First-principles data

formula; system; method; remark; solute–vacancy binding energy for an adjacent Zr vacancy (positive = attraction) [eV]; hopping barrier to a neighbouring vacant Zr site [eV]
Zr-site Sb in amorphous Ru50Zr50; mean over sites; RPBE on r2SCAN geometries; "not checked against measurements; a learned potential made the glass; only 1 site gave a value; sites were chosen for an easy hop of the host's atom"; 0.26; 0.26